compound, system, theory, remark, binding energy (positive if bound) relative to a free H atom (charge +1 before and after) [eV], binding energy (positive if bound) relative to a free H atom (Fermi level at the VBM of Ge) [eV]
O vacancy with added H near the GeO2/Ge(001) interface, "within non-crystalline GeO2, 0.4 Å from interface no. 1", DFT (r2SCAN), one site in one model; not checked against measurements, 3.11, 2.49